crystal, symmetry, case, theory, remark, result
Ba2 O4 Sc1, I4/mmm, -, AM05, -, average DOS within approximately ±0.2 eV of the Fermi level 1.174 states/eV per atom
Co2 Rb2 Rh1 S4, Fmmm, -, DFT (r2SCAN), -, lattice parameter a 5.755 Å; lattice constant b 10.12 Å; unit cell dimension c 14.04 Å; ρ 4.225 g/cm³; average nearest-neighbor distance 2.483 Å; minimum atomic pair distance r_min 2.212 Å
Nb1 Pt2, Immm, "(100) slab, 5.6 Å thin film", DFT-PBEsol, -, average DOS within approximately ±0.2 eV of the Fermi level 1.121 states/eV per atom
Mg1 O3 Zn2, P-3m1, "(10-10) slab, 10.4 Å thin film", DFT-PBEsol, -, surface energy γ 2.41 J/m²
FeGaGe, Fddd, "(010) surface, 6.4 Å film", DFT-PBEsol, -, net magnetic moment μ 0.52 μB/atom
Cu4 Mn1 Se4, I-42m, -, DFT (LDA), -, average DOS within approximately ±0.4 eV of the Fermi level 0.443 states/eV per atom; degree of spin polarisation around EF 59.92 %; largest on-site spin moment 3.227 Bohr magnetons
Ru2 Si2 Zr1, I4/mmm, "(100) slab, 6.1 Å thin film", DFT (r2SCAN), -, electron work function 4.63 eV
Cd2 Hg1 Te4 Zn1, Amm2, "vanadium incorporated on the zinc sublattice, substituted fraction x = 1/4", DFT (r2SCAN), -, net magnetic moment of the simulation cell (spin only) 3 Bohr magnetons; largest on-site spin moment 2.678 Bohr magnetons
Au5 Hf1 Zn4, P4/mmm, -, hybrid DFT (HSE06), doubtful: it includes the strain energy of another functional's geometry, ΔEf -0.30 eV atom⁻¹
Ag1 Mn1 S4 Zn2, I-42m, "Sb(S) defect, substituted fraction x = 1/16", DFT (r2SCAN), -, average DOS within approximately ±0.4 eV of the Fermi level 0.266 states/eV per atom; degree of spin polarisation around EF 76.80 %; net magnetic moment of the simulation cell (spin only) 15.01 Bohr magnetons; largest on-site spin moment 4.015 Bohr magnetons
C4 In2 Pb1 Sn1 Ta8, Imm2, -, SevenNet-l3i5 (machine-learned potential), -, ΔEf -0.37 eV atom⁻¹
MoSSe, Pmma, "sheet, 1 layer", r²SCAN+D3(BJ), -, ΔEf -0.82 eV atom⁻¹